{"compound": "Rb2U2SnTe6", "space_group": "C2/m", "method": "r2SCAN+rVV10", "absolute local spin moment on U including SOC [μ_B]": 2.10}
{"compound": "Fe3Pt", "space_group": "Fm-3m", "method": "r2SCAN", "absolute local spin moment on Pt including SOC [μ_B]": 0.61, "total spin magnetization with SOC [μB per formula unit]": 9.39}